Calculations on the tetragonal ZnAgAuPt(110) surface (No. 99) (4.1 Å film) with PET-MAD-S 1.6 (machine-learned potential) yield a surface energy of 1.29 J m-2.

With PBEsol, we obtain for the orthorhombic NaP(001) surface (No. 19) (10.0 Å film) a surface energy of 0.33 J m-2.

With HISS, we obtain for the tetragonal YGeS(100) surface (No. 139) (3.7 Å film) (remark: doubtful: it includes the strain energy of another functional's geometry) a surface energy of 0.84 J m-2.

Calculations on the tetragonal CuAgLa2(110) surface (No. 123) (7.9 Å film) with HSE06 (remark: doubtful: it includes the strain energy of another functional's geometry) yield a surface energy of 0.82 J m-2.

With r²SCAN, we obtain for a (110) slab of stetindite (CeSiO4) (4.9 Å film) a surface energy of 1.05 J m-2.

With PBEsol, we obtain for the (001) surface of Ti5Se4 (I4/m) (3.4 Å film) a surface energy of 1.37 J m-2.

With r²SCAN, we obtain for the hexagonal Ga3ZnSc3Ge2(10-10) surface (No. 189) (5.9 Å film) a surface energy of 1.03 J m-2.

With r2SCAN+D3(BJ)-ATM, we obtain for the orthorhombic In4Pd2YLa(010) surface (No. 38) (6.8 Å film) (remark: doubtful: it includes the strain energy of another functional's geometry) a surface energy of 1.29 J m-2.

Calculations on the (010) surface of LaNb2O6 (C2/m) (8.1 Å film) with HSE06 (remark: doubtful: it includes the strain energy of another functional's geometry) yield a surface energy of 0.77 J m-2.

With HSE06, we obtain for the tetragonal ZnCuSrGe2(100) surface (No. 129) (8.6 Å film) (remark: doubtful: it includes the strain energy of another functional's geometry) a surface energy of 0.82 J m-2.

Calculations on the (110) surface of TiMn2Sb (Fm-3m) (6.4 Å film) with vdW-DF2 (remark: doubtful: it includes the strain energy of another functional's geometry) yield a surface energy of 0.96 J m-2.

Calculations on the orthorhombic Al2Ga3P3Sb2(100) surface (No. 44) (6.1 Å film) with HISS (remark: doubtful: it includes the strain energy of another functional's geometry) yield a surface energy of 0.83 J m-2.

Calculations on the tetragonal Zn3Se2Te(100) surface (No. 119) (6.1 Å film) with r2SCAN+SOC (remark: doubtful: it includes the strain energy of another functional's geometry) yield a surface energy of 0.39 J m-2.

With r²SCAN, we obtain for the (11-20) surface of SrAlSiH (P3m1) (4.2 Å film) a surface energy of 0.96 J m-2.

With HSE06, we obtain for the monoclinic ZnCu2SiS3Se(010) surface (No. 8) (11.1 Å film) a surface energy of 0.49 J m-2.

Calculations on the hexagonal Cu2Nb(10-10) surface (No. 191) (11.0 Å film) with PBEsol yield a surface energy of 2.57 J m-2.